pristine molybdenum (110) substrate, surface Mo atom (bonded to 10 Mo, and to As of the adsorbate; level with the adsorbate-free surface's top heavy atom; one of 2 alike) beside reacted AsH3 (split into As (on Mo) and 3 × H (on Mo)), 0.89 nm⁻² coverage; PBEsol ΔSCF on r²SCAN+rVV10 geometries (remark: its lab check passed, but had no case like this; other products may be lower); binding energy of the Mo 3d5/2 photoemission line (zero at the Fermi level, calibrated using one measured line) 227.72 eV; Mo 3d5/2 BE shift from the substrate signal -0.18 eV